Computed values

Task: estimate the r²SCAN+rVV10 result for CaHfO<sub>3</sub> in its perovskite form (Pnma (No. 62), unstressed, pseudo-cubic axes ordered a ≤ b ≤ c).
Answer: cell parameter a 3.971 Å, b 3.980 Å, c lattice parameter 3.980 Å and volume per f.u. 62.87 Å^3

Q: What does RPBE//rev-vdW-DF2 give for c-[C(CH(CH<sub>3</sub>)<sub>2</sub>)CH<sub>2</sub>CH<sub>2</sub>C(CH<sub>3</sub>)CHCH]* → c-[C(CH(CH<sub>3</sub>)<sub>2</sub>)CHCH<sub>2</sub>C(CH<sub>3</sub>)CHCH]* + H* on Ru(10-11)?
A: The activation energy from the adsorbed reactant is 0.04 eV and the transition-state energy referenced to the vapor-phase reactant is -0.43 eV.

Q: What does DFT (r2SCAN) give for a Ga atom (bonded to 4 O; 3.49 Å from the defect) at interstitial H (charge -1; as H on metal; nearest metals Zn at 1.7 Å, Zn at 1.8 Å, Zn at 1.9 Å, Ga at 3.1 Å and Ga at 3.5 Å) in amorphous gallium zinc oxide with an atomic Ga:Zn ratio of 2:1 (remark: such values missed their lab check; a learned potential made the glass; usually not the lowest form at this charge; includes a lasting rearrangement of the glass)?
A: The NQCC C_Q for Ga-71 is 12.4 MHz and the asymmetry parameter η of the electric field gradient tensor is 0.79.

Task: estimate the DFT (r2SCAN) result for a freestanding [100]-oriented nanowire, 0.65 nm in diameter, of intermetallic Al<sub>3</sub>Ti in I4/mmm, tetragonal (D022 structure, 8 atoms per repeat, as Al6Ti2) (remark: magnetic here, unlike the bulk, perhaps spuriously).
Answer: electronic density of states at the Fermi energy, N(E<sub>F</sub>) 0.215 states/(eV atom)

Task: estimate the r²SCAN+rVV10//rev-vdW-DF2 result for an adlayer of atomic Rh on Si-terminated MnP-type RhSi(011) (axes b < a < c) (periodic surface cell of 1.58 square nanometres) (remark: not checked against measurements).
Answer: ΔE<sub>f</sub> per adsorbate at 0.6 nm^-2 vs. Rh(s), mean 0.77 eV

Q: What does rev-vdW-DF2 give for CH<sub>3</sub>N(CH<sub>2</sub>)CHC(CH<sub>2</sub>)O adsorbed on the Cu(111) surface (remark: this method missed its lab check)?
A: The formation energy w.r.t. CH<sub>4</sub>(g) + H<sub>2</sub>O(g) + NH<sub>3</sub>(g) + H<sub>2</sub>(g) is 6.23 eV.

Task: estimate the DFT (r2SCAN) result for an O atom (bonded to 1 In and 3 Zn; 3.29 Å from the defect) at an O vacancy (charge 0; the missing O was bonded to 3 In and 1 Zn; nearest metals In at 1.2 Å, Zn at 2.1 Å, In at 2.3 Å, In at 3.1 Å and In at 3.2 Å) in amorphous indium zinc oxide with an atomic In:Zn ratio of 1:2 (remark: not checked against measurements; a learned potential made the glass; the structure isn't a minimum in HSE06; with the core hole its sign may differ).
Answer: O 1s binding energy shift in the initial-state approximation, relative to the O mean in the pristine film 0.11 eV and initial-state ΔBE(O 1s) vs. the same atom without the defect 0.19 eV

Task: estimate the r²SCAN+rVV10 result for the reaction Zr-O + HCl → Zr-Cl + H-O of one molecule with one Zr-O bond in ZrO<sub>2</sub> (amorphous) (product structure, from one representative bond of length 2.02 Å between the attacked Zr (bound to 7 O) and the departing O (bound to 3 Zr, at 107° and 145° to the bond)) (remark: a learned potential made the glass; other bonds change too; the molecule falls apart with no barrier; the attacked bond doesn't fully break).
Answer: interatomic distance from the attacked Zr center to the leaving-group O 2.15 Å, d(Zr–Cl) between the attacked atom and the Cl from the molecule 2.63 Å, distance d(Cl–H) between the molecule's Cl and the H being transferred 3.58 Å and O···H distance (leaving atom to transferred atom) 0.98 Å